Computed values

We ran PBEsol ΔSCF on HSE06 geometries on an O atom (bonded to 4 Hf at 2.09 to 2.26 Å; 2.1 Å from the defect's centre; 5.2 Å into the monoclinic HfO2 from the interface) at interstitial H (charge -1; 4.5 Å into the monoclinic HfO2 from the interface) in a stack of m-HfO2(001) on a-SiO2 (remark: atoms' shifts narrowly missed their lab check; one small model of the interface) and found that its ΔEB(O 1s) relative to the same atom in the defect-free system is -0.55 eV, its initial-state contribution to the O 1s core-level shift relative to the same atom without the defect is -0.51 eV and its core-hole screening contribution to the O 1s shift with respect to the same atom in the absence of the defect is -0.04 eV.
We ran HSE06 ΔSCF on r2SCAN geometries on an O atom (of a hydroxyl; neighbours Ga at 1.98 Å (which has 5 O), In at 2.29 Å (6 O); H at 0.966 Å; 0.97 Å from the defect) at interstitial H (charge -1; as a hydroxyl; nearest metals Ga at 2.4 Å, Ga at 2.4 Å, Ga at 2.5 Å, In at 2.6 Å and Ga at 2.8 Å) in non-crystalline In–Ga–Zn oxide with [In]:[Ga]:[Zn] = 1:4:1 (remark: a learned potential made the glass; metals trap two of the electrons, and in HSE06 such forms are almost never as stable as charge +1; includes a lasting rearrangement of the glass; without the cell's charged background, about 0.2 eV higher per unit of positive charge) and found that its XPS chemical shift ΔEb of the O 1s level relative to its mean in the defect-free film is 0.73 eV.
When Si on Hf's site next to Ta on Hf's site in monoclinic HfO2 (space group P21/c) (charge -1, atom: O with 1 Ta at 2.02 Å and 2 Hf at 2.10 to 2.12 Å, 2.0 Å from the defect) is calculated with HSE06 ΔSCF on r2SCAN geometries (remark: such values missed their lab check), the ΔEB(O 1s) relative to the same site in the perfect lattice is -0.66 eV and the O 1s binding energy minus its site-averaged value in the defect-free lattice is -0.40 eV.
We ran HSE06 ΔSCF on r2SCAN geometries on the Li_{i}–Al_{Ga} complex in monoclinic Ga2O3 (charge +1, on the Ga site with 6 O at 1.94 to 2.07 Å, atom: O with 1 Li at 1.76 Å, 2 Ga at 1.90 to 2.00 Å and 1 Al at 1.92 Å, 1.8 Å from the defect) (remark: such values missed their lab check) and found that its ΔEB(O 1s) relative to the same site in the perfect lattice is 0.69 eV and its O 1s binding energy minus its site-averaged value in the defect-free lattice is 0.46 eV.